Q: What does DFT (r2SCAN) give for Ir₂CeSi (I4₁/amd)?
A: The shear modulus of elasticity is 68.3 GPa, the tensile modulus is 181 GPa, the Poisson's ratio (μ) is 0.32, the density is 12.5 g/cm³, the incompressibility K is 169 GPa and the Ranganathan–Ostoja-Starzewski anisotropy index is 0.25.

Q: What does DFT (r2SCAN) give for YMg4S5 (I4/mmm)?
A: The ε2^inter(3 eV) is 1.2 and the ε2^inter(5 eV) is 4.1.